Calculated properties

PBEsol gives the (10-10) facet of MgScNi [#189] (6.1 Å film) a density of electronic states g(E) within roughly 0.2 eV on either side of the Fermi level of 0.881 states/eV per atom.
HSE06 predicts that the (110) facet of SnPtGe [#216] (11.0 Å film) (remark: doubtful) has a density of electronic states g(E) within roughly 0.2 eV on either side of the Fermi level of 0.303 states/eV per atom.
PBEsol gives a (001) surface slab of AuBi (about 12 Å thick, with Ag for the outermost Au) a density of electronic states g(E) within roughly 0.2 eV on either side of the Fermi level of 0.457 states/eV per atom.
HSE06 gives the (110) facet of Ba2SrGa [#123] (8.7 Å film) a density of electronic states g(E) within roughly 0.2 eV on either side of the Fermi level of 0.726 states/eV per atom.
optB86b-vdW gives the (100) facet of Pu2Pt2In [#127] (3.8 Å film) (remark: not the ground state) a density of electronic states g(E) within roughly 0.2 eV on either side of the Fermi level of 3.635 states/eV per atom, a degree of spin polarisation around EF of 89.21 % and a largest local magnetic moment (spin contribution) of 5.359 Bohr magnetons.
HISS gives the (101) facet of Sr6Sb3O2 [#139] (4.9 Å film) a density of electronic states g(E) within roughly 0.2 eV on either side of the Fermi level of 0.599 states/eV per atom.
LDA predicts that the (001) facet of PtNi3Si4 [#11] (11.3 Å film) has a density of electronic states g(E) within roughly 0.2 eV on either side of the Fermi level of 0.339 states/eV per atom.
r²SCAN predicts that a (001) surface slab of ScHfAg (about 12 Å thick ({001} on the underlying tetragonal axes), with Li for the outermost Sc) has a density of electronic states g(E) within roughly 0.2 eV on either side of the Fermi level of 0.894 states/eV per atom.
r2SCAN-L predicts that Ni3Sn [#59] has a density of electronic states g(E) within roughly 0.2 eV on either side of the Fermi level of 0.647 states/eV per atom.
PBEsol predicts that the (010) facet of Zr5CN4 [#71] (9.1 Å film) has a density of electronic states g(E) within roughly 0.2 eV on either side of the Fermi level of 0.340 states/eV per atom.
HSE06 predicts that the (001) facet of Ti2ZnO [#63] (8.2 Å film) has a density of electronic states g(E) within roughly 0.2 eV on either side of the Fermi level of 0.410 states/eV per atom.
r2SCAN+D3(BJ) gives Ti2CF2 MXene a density of electronic states g(E) within roughly 0.2 eV on either side of the Fermi level of 0.354 states/eV per atom.
r²SCAN predicts that the (001) facet of NbNiGe [#139] (19.3 Å film) has a density of electronic states g(E) within roughly 0.2 eV on either side of the Fermi level of 0.646 states/eV per atom.
LDA predicts that a 2D slab of HfTaS3Se [#6] (3 layers) has a density of electronic states g(E) within roughly 0.2 eV on either side of the Fermi level of 0.387 states/eV per atom.
optB88-vdW predicts that the (11-20) facet of Sr2PtAl [#160] (8.7 Å film) (remark: doubtful) has a density of electronic states g(E) within roughly 0.2 eV on either side of the Fermi level of 0.737 states/eV per atom.
r²SCAN gives a (0001) surface slab of Fe2Co3 (about 10 Å thick ({111} on the underlying cubic axes)) (remark: not the ground state) a density of electronic states g(E) within roughly 0.2 eV on either side of the Fermi level of 0.937 states/eV per atom, a degree of spin polarisation around EF of -72.15 % and a largest local magnetic moment (spin contribution) of 2.809 Bohr magnetons.
PBEsol gives Pt2Ni [#139] a density of electronic states g(E) within roughly 0.2 eV on either side of the Fermi level of 1.506 states/eV per atom, an avg. Fermi velocity vF of 3.478 10⁵ m/s, a degree of spin polarisation around EF of -36.61 % and a largest local magnetic moment (spin contribution) of 0.796 Bohr magnetons.
r²SCAN gives the (11-20) facet of CoAu2CuSn4 [#156] (4.1 Å film) a density of electronic states g(E) within roughly 0.2 eV on either side of the Fermi level of 0.544 states/eV per atom.
PBEsol gives Ir5InGa4 [#123] a density of electronic states g(E) within roughly 0.2 eV on either side of the Fermi level of 0.279 states/eV per atom, a G_VRH of 78.46 GPa, an E_VRH of 211.4 GPa, an elastic stiffness constant C11 of 366.7 GPa, an elastic stiffness constant C12 of 140.4 GPa and an elastic stiffness constant C13 of 186.9 GPa.
HSEsol predicts that the (11-20) surface of Rh2NiAl4 [R-3m] (10.3 Å film) has a density of electronic states g(E) within roughly 0.2 eV on either side of the Fermi level of 0.328 states/eV per atom.
PBEsol+D3 predicts that AuCu2Zn [#139] has a density of electronic states g(E) within roughly 0.2 eV on either side of the Fermi level of 0.287 states/eV per atom and an avg. Fermi velocity vF of 11.57 10⁵ m/s.
HSE12s predicts that the (101) facet of VSn2 [#140] (10.3 Å film) has a density of electronic states g(E) within roughly 0.2 eV on either side of the Fermi level of 0.431 states/eV per atom.
vdW-DF3-opt1 gives the (11-20) facet of AgRu [#166] (9.5 Å film) a density of electronic states g(E) within roughly 0.2 eV on either side of the Fermi level of 1.454 states/eV per atom.
r²SCAN gives the (11-20) facet of Ru3Ni [#187] (6.7 Å film) a density of electronic states g(E) within roughly 0.2 eV on either side of the Fermi level of 1.352 states/eV per atom.